DFT results

Within SevenNet-l3i5 (machine-learned potential), Ti3VB4 (space group Cm) (+1.5% [100] uniaxial strain, lateral dimensions fixed) is found to have a strain-induced change in total energy of 2.379 meV/atom and an applied uniaxial stress (σ > 0 for tension) of 4.968 GPa.
SnGe3Si6 (space group Imm2) (+1.5% shear strain between [001] and [010]) was studied in GFN1-xTB (tight binding), where its strain-induced change in total energy equals 0.678 meV/atom and its shear component of the stress tensor equals 0.619 GPa.
Cd4HgSe2Te3 (space group R3m) (+2.4% [11-20] uniaxial strain) was studied in PBEsol, where its strain-induced change in total energy equals 2.124 meV/atom and its applied uniaxial stress (σ > 0 for tension) equals 0.947 GPa.
PtAu5 (space group P-62m) (-2% uniaxial strain along [1-100]) was studied in EAM (force field), where its strain-induced change in total energy equals 2.191 meV/atom and its applied uniaxial stress (σ > 0 for tension) equals -2.369 GPa.
Within PET-MAD-S 1.6 (machine-learned potential), fluorite-type PtSn2 (space group Fm-3m) (+2.25% shear, axes [110] and [001]) is found to have a strain-induced change in total energy of 0.566 meV/atom and a shear component of the stress tensor of 0.372 GPa.
Within PET-MAD-S 1.6 (machine-learned potential), cubic pyrochlore Ca2Ta2O7 (+0.8% [111] uniaxial strain) is found to have a strain-induced change in total energy of 0.642 meV/atom and an applied uniaxial stress (σ > 0 for tension) of 2.028 GPa.
Within r²SCAN+rVV10, Si2CN4 (space group Aea2) (+1% uniaxial strain along [010], other dimensions held) is found to have a strain-induced change in total energy of 1.882 meV/atom and an applied uniaxial stress (σ > 0 for tension) of 4.663 GPa.
Within PBEsol, AlB5N6 (space group P3m1) (-2.4% biaxial strain parallel to (10-10)) is found to have a strain-induced change in total energy of 23.20 meV/atom and a mean biaxial stress (tension positive) of -23.28 GPa.
Within SCAN, WRh2Al (space group P4/mmm) (+2% biaxial strain in the (100) plane) (remark: doubtful: the differences between the cells may be largely numerical noise or rounding) is found to have a strain-induced change in total energy of 18.42 meV/atom.
Pb7SnSe8 (space group Fm-3m) (+1% biaxial strain parallel to (001)) was studied in r²SCAN-L, where its strain-induced change in total energy equals 2.286 meV/atom and its mean biaxial stress (tension positive) equals 1.256 GPa.
rhombohedral graphite (C) (space group R-3m) (+1.5% uniaxial strain along [11-20], other dimensions held) was studied in vdW-DF2, where its strain-induced change in total energy equals 6.137 meV/atom and its applied uniaxial stress (σ > 0 for tension) equals 14.02 GPa.
Within r2SCAN, D019 Ti3Sn (space group P63/mmc) (+2% biaxial strain parallel to (0001)) is found to have a strain-induced change in total energy of 9.818 meV/atom and a mean biaxial stress (tension positive) of 4.536 GPa.
Within LDA, RhNi7 (space group Fm-3m) (-1.6% biaxial strain parallel to (001)) is found to have a strain-induced change in total energy of 5.550 meV/atom and a mean biaxial stress (tension positive) of -5.386 GPa.
AgBi3S5 (space group C2/m) (-1.5% biaxial strain in the (100) plane) was studied in PET-MAD-S 1.6 (machine-learned potential), where its strain-induced change in total energy equals 2.082 meV/atom and its mean biaxial stress (tension positive) equals -0.883 GPa.
Nb2PtPd3 (space group Pmm2) (+1.5% biaxial strain parallel to (100)) was studied in PET-OMAD-S (machine-learned potential), where its strain-induced change in total energy equals 7.310 meV/atom and its mean biaxial stress (tension positive) equals 5.072 GPa.
Within PET-OMat-S (machine-learned potential), MgMnSi (space group P4/nmm) (+1.2% [001] uniaxial strain) is found to have a strain-induced change in total energy of 0.914 meV/atom and an applied uniaxial stress (σ > 0 for tension) of 1.586 GPa.
ordered Sr0.75Ca0.25Se (space group Pm-3m) (+3.38% shear, axes [110] and [001]) was studied in CHGNet 0.3.0 (machine-learned potential), where its strain-induced change in total energy equals 0.961 meV/atom and its shear component of the stress tensor equals 0.302 GPa.
Within r2SCAN, Sn4Ge4SeSTe6 (space group P-1) (+2.4% biaxial strain parallel to (001)) is found to have a strain-induced change in total energy of 9.891 meV/atom and a mean biaxial stress (tension positive) of 2.334 GPa.
MnFe2Ni8 (space group C2/m) (+3.6% [100] uniaxial strain, lateral dimensions fixed) was studied in PET-OMat-S (machine-learned potential), where its strain-induced change in total energy equals 12.30 meV/atom and its applied uniaxial stress (σ > 0 for tension) equals 9.293 GPa.
Ti3MoRu3Co (space group P4mm) (+1% biaxial strain in the (100) plane) was studied in HSE06 (remark: doubtful), where its strain-induced change in total energy equals 3.971 meV/atom and its mean biaxial stress (tension positive) equals 4.404 GPa.
MnAl2TiO6 (space group R3) (-1% biaxial strain parallel to (0001)) was studied in SevenNet-l3i5 (machine-learned potential) (remark: not the ground state), where its strain-induced change in total energy equals 2.672 meV/atom and its mean biaxial stress (tension positive) equals -4.406 GPa.
Within PET-MAD-S 1.6 (machine-learned potential), In2CoNiSn2 (space group R3m) (+0.8% biaxial strain parallel to (11-20)) is found to have a strain-induced change in total energy of 1.195 meV/atom and a mean biaxial stress (tension positive) of 1.252 GPa.
Within r2SCAN, hcp Ru (-1.6% biaxial strain parallel to (0001)) (remark: doubtful) is found to have a strain-induced change in total energy of 15.82 meV/atom.
Within PET-MAD-S 1.6+D3(BJ) (machine-learned potential), HfTiS3Se (space group Cm) (+3.6% shear, axes [001] and [010]) is found to have a strain-induced change in total energy of 4.403 meV/atom and a shear component of the stress tensor of 1.871 GPa.
Hf2Sn3S2Se8 (space group P3m1) (+4.5% biaxial strain in the (0001) plane) was studied in PET-MAD-S 1.6+D3(BJ) (machine-learned potential), where its strain-induced change in total energy equals 39.52 meV/atom and its mean biaxial stress (tension positive) equals 5.232 GPa.
ThSi2-type YSi2 (space group I41/amd) (-0.5% biaxial strain in the (110) plane) was studied in SevenNet-l3i5 (machine-learned potential), where its strain-induced change in total energy equals 0.375 meV/atom and its mean biaxial stress (tension positive) equals -0.623 GPa.
SrAg2GeS4 (space group Pmn21) (+3% biaxial strain parallel to (100)) was studied in PET-OMat-S+D3(BJ) (machine-learned potential) (remark: doubtful: it relaxed to a cell whose proportions differ from the given one's by over 8%), where its strain-induced change in total energy equals 3.947 meV/atom and its mean biaxial stress (tension positive) equals 0.787 GPa.
Within SevenNet-0 (machine-learned potential), Heusler TiCo2Al (space group Fm-3m) (+1% uniaxial strain along [001]) is found to have a strain-induced change in total energy of 0.234 meV/atom and an applied uniaxial stress (σ > 0 for tension) of 0.606 GPa.
Within GFN1-xTB (tight binding), Pb4SnSe3Te2 (space group R3m) (-0.75% biaxial strain parallel to (11-20)) is found to have a strain-induced change in total energy of 1.723 meV/atom and a mean biaxial stress (tension positive) of -1.379 GPa.
Within SevenNet-l3i5 (machine-learned potential), Ca2V3O8 (space group C2/m) (-0.75% biaxial strain parallel to (001)) is found to have a strain-induced change in total energy of 0.673 meV/atom and a mean biaxial stress (tension positive) of -1.146 GPa.
AuVF6 (space group R-3) (+3% uniaxial strain along [0001]) was studied in MACE-MPA-0 (machine-learned potential), where its strain-induced change in total energy equals 0.201 meV/atom and its applied uniaxial stress (σ > 0 for tension) equals 0.099 GPa.
Within LDA, zinc-blende GaSb (space group F-43m) (-1.6% biaxial strain parallel to (001)) is found to have a strain-induced change in total energy of 4.122 meV/atom and a mean biaxial stress (tension positive) of -1.516 GPa.